First-principles data

With DFT (r2SCAN), we obtain for In2O5Pb2 in Immm an average volume per atom of 24.6 Å3/atom.

With DFT-PBEsol, we obtain for HfZr2Pt4Ge2Si2 in Immm (remark: without LO-TO splitting) a highest Γ-point phonon frequency of 375 cm-1.

Calculations on AuNi3 in P63/mmc with PBEsol+SOC yield a calculated electronic band gap of 0.00 eV.

With DFT (r2SCAN), we obtain for AgCaLaSe3 in P21/m (remark: doubtful) a hole effective mass (harmonic mean over directions) of 0.909 m_0.

With DFT-PBEsol, we obtain for As4CaSr2Tl2 in C2/m a near-Fermi-level density of states (DOS, window half-width ≈ 0.2 eV) of 0.124 states/eV per atom.

Calculations on NbNiPt in Pma2 with SOGGA yield a formation energy from the elements of -0.32 eV/atom.

Calculations on TaRuSi in Pnma with PET-OMat-S (machine-learned potential) yield an average volume per atom of 14.9 Å3/atom.

Calculations on O6PPtTl in P312 with DFT (r2SCAN) yield a volumetric mass density of 8.806 g/cm^3, a mean nearest-neighbour distance of 1.812 Å, a lattice constant a of 4.952 Å, a c-axis lattice parameter of 4.674 Å and an average of the 6 shortest interatomic distances from the P site of 1.719 Å.

With BEEF-vdW, we obtain for CaCoAs2 in P4/nmm (at 6 GPa) an average volume per atom of 17.9 Å3/atom.

Calculations on Cd2SSe3Zn2 in P3m1 with PET-OMAD-S (machine-learned potential) yield a formation energy from the elements of -0.62 eV/atom.

With DFT-PBEsol, we obtain for CaO5Si2 in Cmcm a m_e* of 0.53 m_0.

With CHGNet 0.3.0 (machine-learned potential), we obtain for Pb4SnS2Se3 in R-3m (-2% biaxial strain in the (0001) plane) an average volume per atom of 28.2 Å3/atom.